ordered Ga0.75Al0.25N (space group Cm, monoclinic) | GFN1-xTB (tight binding) | atomic volume: 14 A^3/atom
Hf3ZrSe6Te2 (space group P2/m, monoclinic) | HSE06+D3(BJ) | atomic volume: 25 A^3/atom
SrPdAl3 (space group I4mm, tetragonal) | PET-OMat-S (machine-learned potential) | atomic volume: 21 A^3/atom
ZrTiZn2Si4 (space group P4mm, tetragonal) | r2SCAN meta-GGA | atomic volume: 15 A^3/atom